First-principles data

Measurements on SnO2 (cassiterite, P42/mnm) find a density of 6.95 g/cm³ (single crystal).
Task: estimate the HSE06 hybrid DFT result for SnO2 in I-42d.
Answer: density 3.584 g/cm^3, ⟨dNN⟩ 1.934 Å, unit-cell parameter a 5.803 Å, c-axis length 8.293 Å and average of the 4 shortest interatomic distances from the Sn site 1.934 Å